First-principles data

According to a mean-field microkinetic model on optB88-vdW//rev-vdW-DF2 (worse than guessing on published processes), thermal ALD of NbSi$_2$ on its own Si-terminated (10$\bar{1}$2) face with Nb(N(CH$_3$)$_2$)5 in the first half-cycle and Si$_2$H$_6$ in the second (doses: 10 Pa for 2 s then 100 Pa for 10 s, with 5 s purges) (remark: this model missed its lab check; growth from the precursor alone may be false; the model has no sink for the precursor's carbon, so any that stays limits growth; saturation is unsure, as dense layers rebuild the surface; no growth of NbSi2, with solid C favoured; that may be false, as this functional puts deposition too far uphill; not yet steady) has a net GPC (Nb, 300 °C) of 0.0065 atoms/nm² and a net GPC (Si, 300 °C) of 0.013 atoms/nm².